Computed values

Crystal & Symmetry & Case & Functional & Result \\
\hline
Ba3Mn2O8 & R-3m & - & r2SCAN+U & largest atomic moment 1.53 μB; magnetisation 0.00 T; lead of parallel spins over the best other order -1.9 meV per magnetic atom \\
monoclinic arsenic telluride & - & temperature: 600, bands: hse06, carriers: electrons, doping: 19 & perturbation theory (r2SCAN) & electronic permittivity, as AMSET was given it 29.6 \\
Li2SrSiTe4 & I-42m & - & r2SCAN+rVV10 & volume 29.6 Å³/atom \\
SrAg4In8 & I4/mmm & - & r2SCAN meta-GGA & volume 23.1 Å³/atom \\
MnFeNi6 & P-6m2 & - & r2SCAN meta-GGA & density 8.74 g/cm³; energy above competing phases 31 meV/atom; cohesive energy 4.61 eV/atom; states at Fermi level 0.51 per eV per atom \\
Ba2Pb3O8 & C2/m & temperature: 900, bands: hse06, carriers: electrons, doping: 19 & strained cells' stresses (r2SCAN) & longitudinal modulus, as AMSET was given it 124 GPa \\
Y2MgCS2 & P-3m1 & - & HSE06 hybrid DFT & volume 18.5 Å³/atom \\
ZnSiSb2 & I-42d & - & HSE06 hybrid DFT & computed band gap 1.17 eV \\